According to GGA-PBEsol, Hf₄Mn (Ibam) (biaxially strained by -1% in the (001) plane) has a net magnetization of 0.07 μ_B/atom.
At the r²SCAN level, Ca₂PdAu₃In₂ (P3m1) (pressurized to 1 GPa) shows a cell length a of 4.677 Å, a c of 9.091 Å, a density of 9.712 g cm⁻³, an average distance from each atom to its closest neighbor of 2.861 Å, a distance from calcium to the closest atom in its first coordination shell of 2.986 Å and a maximum first-shell bond length around calcium of 3.520 Å.
According to GLLB-SC, tetragonal BTO (remark: doubtful) has a directional harmonic mean hole mass ⟨1/m_h*⟩⁻¹ of 1.541 m_e.
According to HSE, Cs₂SeCl₂Br₄ (I4/mmm) has a volume of 35.8 Å^3/atom.
At the r²SCAN level, Sr₂Pt₃CuSn₄ (P4̄m2) shows a ΔH_f of -0.74 eV per atom.
According to MACE-MPA-0 (machine-learned potential), Nb2Cu3Ti (P63/mmc) (remark: without LO-TO splitting) has a maximum zone-center phonon frequency (no LO-TO splitting) of 311 cm⁻¹.
At the PET-OMat-S (machine-learned potential) level, Cu₃AsSSe₃ (Cm) shows a volume of 21.2 Å^3/atom.
At the HSE06+D3(BJ) level, V₂SnPt₂Te₁₀ (Cm) shows a net magnetization of 0.24 μ_B/atom.